Computed values

With RPBE, we obtain for Zr solute at the (101̄1)[12̄10] symmetrical tilt grain boundary in hcp Ru (one solute atom per 0.66 nm²) (remark: only its sign in r2SCAN was checked against measurements) a Rice-Wang change in the work of separation per solute atom (negative if embrittling) (solute left where the cleavage finds it) of -0.47 eV.

Calculations on Ti at the bcc Mo Σ5 (210)[001] symmetric tilt GB (one solute atom per 0.89 nm²) with PBEsol (remark: only its sign in r2SCAN was checked against measurements) yield a Rice-Wang change in the work of separation per solute atom (negative if embrittling) (solute at its most stable site on either fracture surface) of -0.35 eV.

Calculations on N-doped Σ13 (431)[1̄11] symmetric tilt grain boundary in fcc Cu (one solute atom per 0.98 nm²) with RPBE (remark: only its sign in r2SCAN was checked against measurements) yield a Rice-Wang change in the work of separation per solute atom (negative if embrittling) (solute at its most stable site on either fracture surface) of -0.32 eV.